Simulation summary

| compound | space group | system | functional | remark | result |
|---|---|---|---|---|---|
| CaMg2Bi2 | P-3m1, no. 164 | +0.75% biaxial strain parallel to (0001) | PBEsol | - | strain energy per atom 0.823 meV per atom; average in-plane stress (σxx + σyy)/2 (tensile > 0) 0.611 GPa |
| Al (aluminum) | Fm-3m, no. 225 | under +1.12% shear between [001] and [110] | EAM (force field) | - | strain energy per atom 0.206 meV per atom; shear component of the stress tensor 0.355 GPa |
| rutile SnO2 | P42/mnm | +3% biaxial strain in the (100) plane, other dimensions held | r2SCAN | - | strain energy per atom 31.47 meV per atom; average in-plane stress (σxx + σyy)/2 (tensile > 0) 13.00 GPa |
| fcc gold | - | -1.5% biaxial strain parallel to (111) | HSE06 | doubtful | strain energy per atom 5.173 meV per atom |
| cubic aluminum phosphide | - | +3% biaxial strain parallel to (111) | optPBE-vdW | - | strain energy per atom 20.52 meV per atom; average in-plane stress (σxx + σyy)/2 (tensile > 0) 5.033 GPa |
| m-hafnium oxide | - | +2% biaxial strain parallel to (010), zero out-of-plane strain | r2SCAN | - | strain energy per atom 11.96 meV per atom; average in-plane stress (σxx + σyy)/2 (tensile > 0) 8.722 GPa |
| In3GaP2As2 | Amm2, no. 38 | under +2.25% shear between [100] and [010] | PET-MAD-S 1.6 (machine-learned potential) | - | strain energy per atom 0.855 meV per atom; shear component of the stress tensor 0.463 GPa |
| Mo2SSeTe2 | R3m, no. 160 | +1.2% biaxial strain parallel to (0001) | r2SCAN+rVV10 | - | strain energy per atom 3.819 meV per atom; average in-plane stress (σxx + σyy)/2 (tensile > 0) 2.260 GPa |
| SnGe5 | Imm2, no. 44 | +4.5% biaxial strain parallel to (010), zero out-of-plane strain | HSE06 | - | strain energy per atom 45.70 meV per atom; average in-plane stress (σxx + σyy)/2 (tensile > 0) 5.923 GPa |
| SnGe3Si6 | R3m, no. 160 | +2.4% biaxial strain parallel to (0001) | MACE-MPA-0 (machine-learned potential) | - | strain energy per atom 11.66 meV per atom; average in-plane stress (σxx + σyy)/2 (tensile > 0) 3.325 GPa |
| Al2B3N5 | Imm2, no. 44 | +1% biaxial strain parallel to (001) | PET-OMAD-S+D3(BJ) (machine-learned potential) | - | strain energy per atom 2.309 meV per atom; average in-plane stress (σxx + σyy)/2 (tensile > 0) 4.930 GPa |
| InGa2Al3As6 | P3m1 | +1.5% biaxial strain in the (0001) plane | r2SCAN+D3(BJ)-ATM | - | strain energy per atom 5.380 meV per atom; average in-plane stress (σxx + σyy)/2 (tensile > 0) 2.387 GPa |
| ScNbO4 (scandium niobate) | Cmc21, no. 36 | +1.6% biaxial strain parallel to (001) | r2SCAN | - | strain energy per atom 5.494 meV per atom; average in-plane stress (σxx + σyy)/2 (tensile > 0) 4.270 GPa |
| TaInS2 | P-6m2 | +2.4% uniaxial strain along [0001] | PET-OMAD-S (machine-learned potential) | - | strain energy per atom 4.302 meV per atom; longitudinal stress in uniaxial tension (+) or compression (−) 2.600 GPa |
| MgBiO3 | R-3, no. 148 | +2% biaxial strain parallel to (10-10), zero out-of-plane strain | r2SCAN | - | strain energy per atom 9.799 meV per atom; average in-plane stress (σxx + σyy)/2 (tensile > 0) 5.565 GPa |
| SrO3 | Aea2, no. 41 | under +1.5% shear between [100] and [010] | r2SCAN | - | strain energy per atom 0.326 meV per atom; shear component of the stress tensor 0.488 GPa |
| Zn2HfO4 | C2/m | -0.5% biaxial strain in the (010) plane | r2SCAN | - | strain energy per atom 0.462 meV per atom; average in-plane stress (σxx + σyy)/2 (tensile > 0) -1.163 GPa |
| Y5InN6 | P2/m, no. 10 | +2.4% biaxial strain parallel to (010) | r2SCAN | - | strain energy per atom 18.02 meV per atom; average in-plane stress (σxx + σyy)/2 (tensile > 0) 8.104 GPa |
| ZrTiSnS6 | P3m1 | -1% uniaxial strain along [11-20] | r2SCAN+D3(BJ) | - | strain energy per atom 0.928 meV per atom; longitudinal stress in uniaxial tension (+) or compression (−) -1.387 GPa |
| coesite (SiO2) | C2/c | +1% biaxial strain in the (010) plane | Vashishta (force field) | - | strain energy per atom 0.706 meV per atom; average in-plane stress (σxx + σyy)/2 (tensile > 0) 0.956 GPa |
| Cu2ZnSiSSe3 | Cm | +1.6% biaxial strain in the (001) plane | PBEsol | - | strain energy per atom 2.717 meV per atom; average in-plane stress (σxx + σyy)/2 (tensile > 0) 1.353 GPa |
| GaBP2 | P3m1, no. 156 | +1.6% biaxial strain parallel to (10-10) | PET-OMAD-S (machine-learned potential) | - | strain energy per atom 5.922 meV per atom; average in-plane stress (σxx + σyy)/2 (tensile > 0) 3.719 GPa |
| Cd4SSe3 | Pm, no. 6 | +1.6% biaxial strain parallel to (001) | r2SCAN | - | strain energy per atom 3.191 meV per atom; average in-plane stress (σxx + σyy)/2 (tensile > 0) 1.143 GPa |
| Mg2BrI3 | Pm, no. 6 | +3% [010] uniaxial strain | MACE-MPA-0+D3(BJ) (machine-learned potential) | - | strain energy per atom 3.881 meV per atom; longitudinal stress in uniaxial tension (+) or compression (−) 1.234 GPa |